crystal  space group  case  method  remark  result
G-phase Al$_{16}$Co$_7$Ti$_6$  -  manganese on the cobalt site ($\mathrm{Mn_{Co}}$) (site 1 of 2), 1 out of 7  rMS-RPBEl  doubtful: it includes the strain energy of another functional's geometry  substitution energy 1.5 eV
Ru2CoNiAl4  I4/mmm  -  HSE06 hybrid DFT  -  DOS near E$_F$ (about ±0.2 eV) 0.290 states/eV per atom